Simulation summary

crystal & space group & functional & remark & average nearest-neighbor distance at the 9-coordinate Al site [Å] \\
\hline
VAl2F4 & I4/mmm & DFT-PBEsol & doubtful & 3.076 \\